1. InGa3P4 (P3m1), -3.6% biaxial strain in the (10-10) plane, other dimensions held: PBEsol (remark: without LO-TO splitting) highest Γ-point phonon frequency 416 cm-1